Computed values

CuCd$_{2}$InS$_{4}$ (copper cadmium indium sulfide) (I$\bar{4}$, No. 82); r²SCAN+rVV10; ΔE$_{f}$: -0.71 eV atom⁻¹
Tl$_{4}$HgI$_{6}$ (thallium mercury iodide) (P4/mnc, No. 128); r²SCAN+rVV10; ΔE$_{f}$: -0.64 eV atom⁻¹
Y$_{4}$AsTe$_{3}$ (R$\bar{3}$m, No. 166); r²SCAN+rVV10; ΔE$_{f}$: -1.65 eV atom⁻¹
Ti2VMo2 (R-3m); DFT-r2SCAN; ΔE$_{f}$: -0.07 eV atom⁻¹